Within PET-OMAD-S (machine-learned potential), W2Ir4CuNi (P4/nmm) (+3% biaxial strain in the (001) plane) is found to have an E_strain of 28.04 meV per atom and a mean in-plane stress (negative in compression) of 10.90 GPa.
Within PET-OMAD-S (machine-learned potential), La5ZnPb3 (#193) ((0001) in-plane biaxial strain of +1.6%, no out-of-plane cell relaxation) is found to have an E_strain of 5.492 meV per atom and a mean in-plane stress (negative in compression) of 1.737 GPa.
Be2Zn3S3Te2 (#160) (sheared by +5.4% between the [0001] and [1-100] axes) was studied in PET-OMat-S+D3(BJ) (machine-learned potential), where its E_strain equals 4.737 meV per atom and its shear stress σ_s equals 1.353 GPa.
Within EAM (force field), ZrCuAl (#74) (uniaxially strained by -1.5% along [010]) is found to have an E_strain of 1.017 meV per atom and a longitudinal stress in uniaxial tension (+) or compression (−) of -1.320 GPa.
Within DFT (r2SCAN), Nb4VRh5 (#123) ((001)-plane biaxial strain: -1.5%) (remark: doubtful) is found to have an E_strain of 8.182 meV per atom.
Within DFT (r2SCAN), Y4HfZr3O14 (#166) ((0001)-plane biaxial strain: +1.5%) is found to have an E_strain of 5.526 meV per atom and a mean in-plane stress (negative in compression) of 4.643 GPa.
Within DFT (PBEsol), ordered MgSe0.5S0.5 (#115) (-3% [100] uniaxial strain, lateral dimensions fixed) is found to have an E_strain of 5.792 meV per atom and a longitudinal stress in uniaxial tension (+) or compression (−) of -2.558 GPa.
Within rVV10, C7H6ClN3O4S2 (#1) ((001)-plane biaxial strain: +1.5%) is found to have an E_strain of 0.385 meV per atom and a mean in-plane stress (negative in compression) of 0.387 GPa.
Within DFT-LDA, Fe5Al3 (#229) ((001)-plane biaxial strain: +2%) is found to have an E_strain of 8.929 meV per atom and a mean in-plane stress (negative in compression) of 6.410 GPa.
6H-ZnS (P63mc) (-2% biaxial strain in the (10-10) plane) was studied in Stillinger-Weber (force field), where its E_strain equals 5.704 meV per atom and its mean in-plane stress (negative in compression) equals -2.530 GPa.
K2TeBrCl5 (I4mm) (-2.4% uniaxial strain along [100]) was studied in PET-OMat-S (machine-learned potential), where its E_strain equals 0.956 meV per atom and its longitudinal stress in uniaxial tension (+) or compression (−) equals -0.398 GPa.
Within DFT (PBEsol), CaEuFe4Si4 (#65) ((010)-plane biaxial strain: -3%) (remark: doubtful) is found to have an E_strain of 13.37 meV per atom.
Within CHGNet 0.3.0 (machine-learned potential), B27-titanium monoboride ((010)-plane biaxial strain: -1.2%) is found to have an E_strain of 2.152 meV per atom and a mean in-plane stress (negative in compression) of -2.893 GPa.
InGaP2 (P3m1) (-3% biaxial strain in the (0001) plane) was studied in DFT (PBEsol), where its E_strain equals 21.79 meV per atom and its mean in-plane stress (negative in compression) equals -5.268 GPa.
Within DFT (PBEsol), InGa3P2Sb2 (#35) (+3% [100] uniaxial strain, lateral dimensions fixed) is found to have an E_strain of 6.864 meV per atom and a longitudinal stress in uniaxial tension (+) or compression (−) of 2.783 GPa.
HfSSe (#186) (uniaxially strained by +0.75% along [1-100]) was studied in r2SCAN+rVV10, where its E_strain equals 0.505 meV per atom and its longitudinal stress in uniaxial tension (+) or compression (−) equals 0.975 GPa.
Within rev-vdW-DF2, Ga4AlInN6 (#65) (+1.6% [001] uniaxial strain, lateral dimensions fixed) is found to have an E_strain of 2.439 meV per atom and a longitudinal stress in uniaxial tension (+) or compression (−) of 4.506 GPa.
Within DFT (r2SCAN), ordered Si0.375Ge0.625 (#160) ((0001)-plane biaxial strain: -1.5%) is found to have an E_strain of 6.738 meV per atom and a mean in-plane stress (negative in compression) of -3.261 GPa.
Ti2NbWC3 (#8) ((001)-plane biaxial strain: +2.4%) was studied in DFT (r2SCAN), where its E_strain equals 17.57 meV per atom and its mean in-plane stress (negative in compression) equals 9.945 GPa.
Within MS-PBEl, Ba2MgS2Br2 (#139) ((001)-plane biaxial strain: +1.2%) is found to have an E_strain of 1.951 meV per atom and a mean in-plane stress (negative in compression) of 0.904 GPa.
C2HgN2Se2 (P21/c) (-1% uniaxial strain along [010]) was studied in PET-OMAD-S+D3(BJ) (machine-learned potential), where its E_strain equals 0.090 meV per atom and its longitudinal stress in uniaxial tension (+) or compression (−) equals -0.153 GPa.
MgMoN2 (P63/mmc) (+4.5% shear strain between [11-20] and [0001]) was studied in MACE-MPA-0 (machine-learned potential), where its E_strain equals 6.000 meV per atom and its shear stress σ_s equals 4.234 GPa.
In6AlP5Sb2 (#160) ((0001)-plane biaxial strain: +1.2%) was studied in DFT (r2SCAN), where its E_strain equals 2.977 meV per atom and its mean in-plane stress (negative in compression) equals 1.447 GPa.
Within DFT (r2SCAN), Ca2ZnNSb (#11) ((100)-plane biaxial strain: -0.5%) is found to have an E_strain of 0.432 meV per atom and a mean in-plane stress (negative in compression) of -0.562 GPa.
Within DFT (r2SCAN), Hg2MgSTe2 (#119) ((110)-plane biaxial strain: +0.5%) is found to have an E_strain of 0.181 meV per atom and a mean in-plane stress (negative in compression) of 0.199 GPa.
CsInI3 (#148) ((0001) in-plane biaxial strain of +1.5%, no out-of-plane cell relaxation) was studied in CHGNet 0.3.0 (machine-learned potential), where its E_strain equals 1.397 meV per atom and its mean in-plane stress (negative in compression) equals 0.273 GPa.
Within Stillinger-Weber (force field), Hg6S4SeTe (#156) (-3% [11-20] uniaxial strain, lateral dimensions fixed) is found to have an E_strain of 6.820 meV per atom and a longitudinal stress in uniaxial tension (+) or compression (−) of -2.780 GPa.
UWB4 (Cmmm) (+2% biaxial strain in the (001) plane) was studied in PET-OMat-S (machine-learned potential), where its E_strain equals 10.31 meV per atom and its mean in-plane stress (negative in compression) equals 7.665 GPa.
ordered MoS0.5Se1.5 (#156) ((0001)-plane biaxial strain: -1.5%) was studied in r2SCAN+D3(BJ), where its E_strain equals 7.224 meV per atom and its mean in-plane stress (negative in compression) equals -3.830 GPa.
hafnium silicate (HfSiO4) (#65) ((010)-plane biaxial strain: +1.2%) was studied in MACE-MPA-0 (machine-learned potential), where its E_strain equals 6.161 meV per atom and its mean in-plane stress (negative in compression) equals 7.849 GPa.
Within DFT (PBEsol), copper gallium oxide (CuGaO2) (#33) (uniaxially strained by -2.4% along [001]) is found to have an E_strain of 2.792 meV per atom and a longitudinal stress in uniaxial tension (+) or compression (−) of -3.035 GPa.
TaNO (C2/m) (+0.8% biaxial strain in the (100) plane) was studied in MACE-MPA-0 (machine-learned potential), where its E_strain equals 1.726 meV per atom and its mean in-plane stress (negative in compression) equals 2.495 GPa.